First-principles data

At the r²SCAN+rVV10 with HSE06 band edges level, Re on the Cd site in cubic ordered Mg0.75Cd0.25Te (space group P-43m) (atomically ordered alloy, growth limit most favourable to defect formation, rhenium and cadmium chemical potentials of 0 and -0.78 eV, respectively, measured from the elements) (remark: the defect may not keep this charge in a larger cell; an unsure finite-size correction; not checked against measurements) shows an E_form at the VBM (q = +4) of 3.12 eV.

According to r²SCAN+rVV10 with HSE06 band edges, C on Al's site in Al4Sb3As (space group P-43m) (an ordered alloy, in the growth that favours it most, with chemical potentials relative to the elements of 0 eV for C and -0.48 eV for Al) (remark: not checked against measurements) has an E_form at the VBM (q = +1) of 3.66 eV, an E_form at the VBM (q = 0) of 4.42 eV, an E_form at the VBM (q = -1) of 5.51 eV and an energy of defect formation with the Fermi level at the gap centre of 4.38 eV.

At the r²SCAN+rVV10 with HSE06 band edges level, interstitial Ar in rhombohedral Bi2Te3 (space group R-3m) (in the growth that favours it most, with chemical potentials relative to the elements of 0 eV for Ar) (remark: a lower state may be missing; not converged with the cell's size; the defect may not keep this charge in a larger cell; not checked against measurements) shows an E_form at the VBM (q = +1) of 2.37 eV.

According to DFT-HSE06, Ir on the Zn site in rhombohedral IGZO (space group R3m) (atoms exchanged with reservoirs of the pure elements) (remark: a hybrid suits this metal reservoir poorly; not checked against measurements) has an E_form at the VBM (q = +2) of -0.02 eV.

According to DFT-HSE06, Rh on the La site in rhombohedral lanthanum aluminum oxide (atoms exchanged with reservoirs of the pure elements) (remark: a hybrid suits this metal reservoir poorly; not checked against measurements) has an E_form at the VBM (q = -2) of 15.10 eV and an E_form at the VBM (q = -3) of 20.32 eV.

At the r²SCAN with HSE06 band edges level, Ta on Ge's site in diamond-cubic Ge (space group Fd-3m) (in the growth that favours it most, with chemical potentials relative to the elements of -0.67 eV for Ta and 0 eV for Ge) (remark: an unsure finite-size correction; not checked against measurements) shows an E_form at the VBM (q = +1) of 3.76 eV and an E_form at the VBM (q = 0) of 3.71 eV.

At the r²SCAN+rVV10 with HSE06 band edges level, Co on Zn's site in MgZnSe2 (space group P-4m2) (an ordered alloy, in the growth that favours it most, with chemical potentials relative to the elements of 0 eV for Co and -1.02 eV for Zn) (remark: not checked against measurements) shows an E_form at the VBM (q = +1) of -0.04 eV, an E_form at the VBM (q = 0) of 0.17 eV, an E_form at the VBM (q = -1) of 2.85 eV and an energy of defect formation with the Fermi level at the gap centre of 0.17 eV.

According to r²SCAN with HSE06 band edges, Re on Hf's site in HfZrO4 (space group P21) (an ordered alloy, in the growth that favours it most, with chemical potentials relative to the elements of 0 eV for Re and -6.48 eV for Hf) (remark: not checked against measurements) has an E_form at the VBM (q = -3) of 14.74 eV, an E_form at the VBM (q = -4) of 19.95 eV and an energy of defect formation with the Fermi level at the gap centre of 1.18 eV.

At the r²SCAN with HSE06 band edges level, the Ag interstitial in cubic dysprosium(III) oxide (at the chemical-potential limit giving the lowest formation energy, Δμ(Ag) = 0 eV (elemental reference)) (remark: a lower state may be missing; an unsure finite-size correction; the guest's 4f shell is frozen; not checked against measurements) shows an E_form at the VBM (q = +3) of -1.24 eV.

According to r²SCAN with HSE06 band edges, the C interstitial in t-hafnium dioxide (at the chemical-potential limit giving the lowest formation energy, Δμ(C) = 0 eV (elemental reference)) (remark: a lower state may be missing; not checked against measurements) has an E_form at the VBM (q = -1) of 10.03 eV.

At the r²SCAN with HSE06 band edges level, I on Sb's site in Al8SbAs7 (space group F-43m) (an ordered alloy, in the growth that favours it most, with chemical potentials relative to the elements of -1.06 eV for I and -0.54 eV for Sb) (remark: not checked against measurements) shows an E_form at the VBM (q = +2) of -0.23 eV, an E_form at the VBM (q = +1) of 1.21 eV, an E_form at the VBM (q = 0) of 2.50 eV and an energy of defect formation with the Fermi level at the gap centre of 1.42 eV.

According to r²SCAN with HSE06 band edges, the Fe interstitial in zinc-blende ZnS (space group F-43m) (at the chemical-potential limit giving the lowest formation energy, Δμ(Fe) = 0 eV (elemental reference)) (remark: a lower state may be missing; an unsure finite-size correction; not checked against measurements) has an E_form at the VBM (q = +3) of -0.64 eV.

According to r²SCAN+rVV10 with HSE06 band edges + a hydrogenic model with r²SCAN's band mass, Sr on the Bi site in alpha-bismuth triselenide (under the most favourable growth conditions for the dopant, Δμ_Sr = -4.82 eV and Δμ_Bi = -1.09 eV relative to the elemental phases) (remark: not checked against measurements) has an E_form at the VBM (q = 0) of 0.92 eV.

According to DFT-HSE06, interstitial Si in GaAl3P4 (space group P-43m) (an ordered alloy, with the pure elements as reservoirs) (remark: a lower state may be missing; the guest may have taken a host atom's site; not checked against measurements) has an E_form at the VBM (q = +4) of 0.49 eV.

According to r²SCAN with HSE06 band edges, Pt on the Al site in monoclinic ordered In0.125Al0.875N (space group Cm) (ordered alloy, substitution at a 2a site surrounded by 4 nitrogen atoms on average 1.91 Å away, with platinum and aluminum chemical potentials of -1.88 and -3.06 eV referenced to the pure elements) (remark: the defect may not keep this charge in a larger cell; an unsure finite-size correction; not checked against measurements) has an E_form at the VBM (q = +3) of 4.13 eV.

According to r²SCAN with HSE06 band edges, the Ar interstitial in trigonal yttrium oxide fluoride (at the chemical-potential limit giving the lowest formation energy, Δμ(Ar) = 0 eV (elemental reference)) (remark: a lower state may be missing; not converged with the cell's size; not checked against measurements) has an E_form at the VBM (q = -1) of 11.07 eV.

At the r²SCAN+rVV10 with HSE06 band edges level, the Cu interstitial in triclinic ordered GeSe0.25S0.75 (space group P-1) (chemically ordered alloy, growth conditions giving the lowest formation energy, Δμ(Cu) = -0.37 eV with respect to elemental Cu) (remark: a lower state may be missing; the defect may not keep this charge in a larger cell; not checked against measurements) shows an E_form at the VBM (q = +2) of 0.69 eV.

According to r²SCAN with HSE06 band edges, Ba on the Si site in zircon (ZrSiO4) (under the most favourable growth conditions for the dopant, Δμ_Ba = -5.82 eV and Δμ_Si = -7.11 eV relative to the elemental phases) (remark: not converged with the cell's size; not checked against measurements) has an E_form at the VBM (q = +3) of 4.93 eV, an E_form at the VBM (q = +2) of 5.89 eV, an E_form at the VBM (q = +1) of 6.79 eV, an E_form at the VBM (q = 0) of 8.23 eV, an E_form at the VBM (q = -2) of 13.96 eV and an energy of defect formation with the Fermi level at the gap centre of 7.52 eV.

According to r²SCAN with HSE06 band edges + a hydrogenic model with r²SCAN's band mass, H on the O site in orthorhombic ordered Mg0.5Zn0.5O (space group Pmc21) (ordered alloy, Wyckoff position 2a, neighbors: 2 Mg + 2 Zn, mean distance 1.98 Å, optimal growth conditions for incorporation on this site, element-referenced chemical potentials H: -0.71 eV, O: -3.28 eV) (remark: the host itself is unstable; the chemical potentials are unsure; not checked against measurements) has an E_form at the VBM (q = 0) of 2.81 eV.

At the r²SCAN+rVV10 with HSE06 band edges level, the Au interstitial in stibnite antimony(III) sulfide (at the chemical-potential limit giving the lowest formation energy, Δμ(Au) = 0 eV (elemental reference)) (remark: a lower state may be missing; not checked against measurements) shows an E_form at the VBM (q = +3) of -0.51 eV, an E_form at the VBM (q = +2) of -0.23 eV, an E_form at the VBM (q = +1) of -0.07 eV, an E_form at the VBM (q = 0) of 1.34 eV, an E_form at the VBM (q = -1) of 2.36 eV and an energy of defect formation with the Fermi level at the gap centre of 0.84 eV.

At the r²SCAN with HSE06 band edges level, Sc on Y's site in YAG (Y3Al5O12) (space group Ia-3d) (in the growth that favours it most, with chemical potentials relative to the elements of -8.01 eV for Sc and -8.43 eV for Y) (remark: not checked against measurements) shows an E_form at the VBM (q = +2) of -0.56 eV, an E_form at the VBM (q = 0) of 0.30 eV, an E_form at the VBM (q = -1) of 6.25 eV and an energy of defect formation with the Fermi level at the gap centre of 0.30 eV.

At the r²SCAN with HSE06 band edges + a hydrogenic model with r²SCAN's band mass level, the Li interstitial in tetragonal ordered In0.5Al0.5P (space group P-4m2) (at the chemical-potential limit giving the lowest formation energy, Δμ(Li) = -0.98 eV (elemental reference)) (remark: a lower state may be missing; not checked against measurements) shows an E_form at the VBM (q = 0) of 1.52 eV.

According to r²SCAN+rVV10 with HSE06 band edges, Mn on the In site in indium monoantimonide-I (under the most favourable growth conditions for the dopant, Δμ_Mn = -0.21 eV and Δμ_In = -0.02 eV relative to the elemental phases) (remark: an unsure finite-size correction; not checked against measurements) has an E_form at the VBM (q = -1) of 1.06 eV and an energy of defect formation with the Fermi level at the gap centre of 0.88 eV.

According to DFT-HSE06, interstitial Ar in ceria (CeO2) (space group Fm-3m) (with the pure elements as reservoirs) (remark: a lower state may be missing; the guest may have taken a host atom's site; not checked against measurements) has an E_form at the VBM (q = +2) of 4.51 eV.

According to r²SCAN+rVV10 with HSE06 band edges, Pt on the Zn site in cubic zinc telluride (space group F-43m) (under the most favourable growth conditions for the dopant, Δμ_Pt = -0.55 eV and Δμ_Zn = -0.7 eV relative to the elemental phases) (remark: the defect may not keep this charge in a larger cell; not checked against measurements) has an E_form at the VBM (q = +3) of 2.68 eV.

According to r²SCAN+rVV10 with HSE06 band edges, Te on the P site in cubic ordered InAs0.25P0.75 (space group P-43m) (atomically ordered alloy, growth limit most favourable to defect formation, tellurium and phosphorus chemical potentials of -0.88 and -0.7 eV, respectively, measured from the elements) (remark: not checked against measurements) has an E_form at the VBM (q = +1) of -0.59 eV and an energy of defect formation with the Fermi level at the gap centre of -0.01 eV.

At the r²SCAN with HSE06 band edges level, B on the P site in cubic ordered In0.25Al0.75P (space group P-43m) (atomically ordered alloy, growth limit most favourable to defect formation, boron and phosphorus chemical potentials of -0.25 and -0.76 eV, respectively, measured from the elements) (remark: an unsure finite-size correction; not checked against measurements) shows an E_form at the VBM (q = +4) of 3.94 eV.

At the r²SCAN+rVV10 with HSE06 band edges + a hydrogenic model with r²SCAN's band mass level, Be on the Al site in cubic ordered In0.75Al0.25As (space group P-43m) (atomically ordered alloy, growth limit most favourable to defect formation, beryllium and aluminum chemical potentials of -0.11 and -0.92 eV, respectively, measured from the elements) (remark: not checked against measurements) shows an E_form at the VBM (q = 0) of 0.80 eV.

According to r²SCAN+rVV10 with HSE06 band edges, the Au interstitial in 3R-indium(II) selenide (at the chemical-potential limit giving the lowest formation energy, Δμ(Au) = 0 eV (elemental reference)) (remark: a lower state may be missing; not checked against measurements) has an E_form at the VBM (q = +1) of 0.73 eV, an E_form at the VBM (q = 0) of 1.56 eV, an E_form at the VBM (q = -1) of 2.52 eV, an E_form at the VBM (q = -2) of 4.54 eV and an energy of defect formation with the Fermi level at the gap centre of 1.31 eV.

At the r²SCAN with HSE06 band edges level, Ag on the Ti site in rhombohedral ordered PbZr0.5Ti0.5O3 (space group R3m) (under the most favourable growth conditions for the dopant, Δμ_Ag = 0 eV and Δμ_Ti = -8.05 eV relative to the elemental phases) (remark: not checked against measurements) shows an E_form at the VBM (q = 0) of 3.52 eV, an E_form at the VBM (q = -1) of 4.27 eV, an E_form at the VBM (q = -2) of 5.68 eV and an E_form at the VBM (q = -3) of 7.29 eV.

At the r²SCAN with HSE06 band edges level, the B interstitial in luzonite-type Ga0.75Al0.25As (chemically ordered alloy, growth conditions giving the lowest formation energy, Δμ(B) = -0.09 eV with respect to elemental B) (remark: a lower state may be missing; not checked against measurements) shows an E_form at the VBM (q = -3) of 9.43 eV and an energy of defect formation with the Fermi level at the gap centre of 4.07 eV.

According to r²SCAN with HSE06 band edges, Mn on the Al site in monoclinic ordered Sc0.125Al0.875N (space group Cm) (ordered alloy, substitution at a 2a site surrounded by 4 nitrogen atoms on average 1.91 Å away, grown to best favour this substitution, with manganese and aluminum chemical potentials of -0.43 and -2.23 eV referenced to the pure elements) (remark: the host itself is unstable; the chemical potentials are unsure; an unsure finite-size correction; not checked against measurements) has an E_form at the VBM (q = +3) of -1.76 eV.